Calculated properties

When an In atom (neighbours O at 2.03, 2.15, 2.16, 2.16 and 2.30 Å; nearest metal Ga at 3.08 Å; 6.15 Å from the defect) at an O vacancy (charge +1; the missing O was bonded to 3 In and 1 Zn; nearest metals In at 2.3 Å, In at 2.4 Å, Zn at 2.5 Å, In at 2.8 Å and Ga at 3.0 Å) in amorphous In-Ga-Zn oxide (In:Ga:Zn = 2:1:3) is calculated with HSE06 on r2SCAN geometries (remark: not checked against measurements; a learned potential made the glass; this method's Ga and In couplings were 30 to 70% too small in two measured radicals; the isotropic part lacks core polarization; this form is never the stable one in HSE06), the A_iso(¹¹⁵In) is 28.0 MHz, the smallest-magnitude eigenvalue of the In-115 hyperfine matrix is 27.4 MHz, the principal ¹¹⁵In hyperfine coupling constant of intermediate magnitude is 27.9 MHz and the ¹¹⁵In HFCC (largest-magnitude principal component) is 28.9 MHz.

We ran LAK on r2SCAN geometries on an In atom (neighbours O at 2.03, 2.07, 2.09 and 2.13 Å; nearest metal Ga at 3.00 Å; 2.09 Å from the defect) at an O vacancy (charge +1; the missing O was bonded to 2 In and 2 Ga; nearest metals Ga at 1.8 Å, In at 2.1 Å, In at 2.2 Å, Ga at 2.5 Å and Ga at 3.8 Å) in a-InGaO (In:Ga = 1:2) (remark: not checked against measurements; a learned potential made the glass; the isotropic part lacks core polarization; this form is never the stable one in HSE06) and found that its A_iso(¹¹⁵In) is 219 MHz, its smallest-magnitude eigenvalue of the In-115 hyperfine matrix is 196 MHz, its principal ¹¹⁵In hyperfine coupling constant of intermediate magnitude is 203 MHz and its ¹¹⁵In HFCC (largest-magnitude principal component) is 259 MHz.

When an In atom (neighbours O at 2.06, 2.09, 2.14, 2.21 and 2.35 Å; nearest metal Ga at 2.92 Å; 2.71 Å from the defect) at an O vacancy (charge +1; the missing O was bonded to 3 In and 1 Zn; nearest metals In at 2.1 Å, In at 2.3 Å, Zn at 2.6 Å, In at 2.7 Å and Zn at 2.9 Å) in amorphous 3:1:1 indium-gallium-zinc oxide is calculated with LAK on r2SCAN geometries (remark: not checked against measurements; a learned potential made the glass; it may ionize in a larger cell; the isotropic part lacks core polarization; this form is never the stable one in HSE06), the A_iso(¹¹⁵In) is 192 MHz, the smallest-magnitude eigenvalue of the In-115 hyperfine matrix is 190 MHz, the principal ¹¹⁵In hyperfine coupling constant of intermediate magnitude is 191 MHz and the ¹¹⁵In HFCC (largest-magnitude principal component) is 197 MHz.

We ran LAK on r2SCAN geometries on an In atom (neighbours O at 2.14, 2.15, 2.16, 2.17, 2.21 and 2.27 Å; nearest metal Zn at 3.20 Å; 4.55 Å from the defect) at an O vacancy (charge +1; the missing O was bonded to 2 In and 2 Zn; nearest metals In at 1.9 Å, Zn at 2.2 Å, In at 2.3 Å, Zn at 2.6 Å and In at 3.4 Å) in amorphous 4:2:3 indium-gallium-zinc oxide (remark: not checked against measurements; a learned potential made the glass; the isotropic part lacks core polarization; this form is never the stable one in HSE06) and found that its A_iso(¹¹⁵In) is 33.8 MHz, its smallest-magnitude eigenvalue of the In-115 hyperfine matrix is 31.5 MHz, its principal ¹¹⁵In hyperfine coupling constant of intermediate magnitude is 31.8 MHz and its ¹¹⁵In HFCC (largest-magnitude principal component) is 37.9 MHz.